| Crystal | Space group | Method | Result |
|---|---|---|---|
| Ba2CuGa5 | Cmcm | DFT (r2SCAN) | d$_{NN}$(Cu–Ga) 2.47 angstrom; minimum Ga–Ga interatomic distance 2.49 angstrom; d$_{NN}$(Ba–Ga) 3.42 angstrom |
| C10H12O4N2 | P-1 | r2SCAN+rVV10 | d$_{NN}$(H–N) 1.02 angstrom; d$_{NN}$(C–H) 1.08 angstrom; d$_{NN}$(C–O) 1.23 angstrom; minimum C–C interatomic distance 1.39 angstrom |